Simulation summary

Mg2Pt9Zr (P4/mmm, #123)
functional: r2SCAN meta-GGA
real part of the dielectric function at 633 nm: 11
imaginary dielectric function ε_2(633 nm): 29